Compound; Case; Functional; Remark; Et − Ev (+1/-1), 4H-SiC [eV]
P on Si's site near the interface of nitrided SiO2 on the polar faces of 4H-SiC; Si-face 4H-SiC(0001)/nitrided SiO₂ interface 1, 0.7 Å on the 4H-SiC side; HISS; "one site in one model; one charge is only metastable; the same calculation in HSE06 missed its lab check"; 3.69